First-principles data

Formula & Case & Method & Remark & Mean energy of reaction per molecule [eV] & re-adsorption reaction energy of the least strongly bound molecule [eV] \\
\hline
a-SiO$_2$ with an OH site density of 4.1 sites/nm² & full inhibitor layer of butanoic acid (bound by nPrCOOH + OH* → C4H7O2* + H2O), 1.45 nm² cell, 3.4 molecules per nm² & ωB97M-V//r2SCAN+rVV10 & r2SCAN+rVV10 missed its lab check on layers' densities and losses; one patch of a glass that a learned potential made; the slab has a lower form & -0.09 & -0.08 \\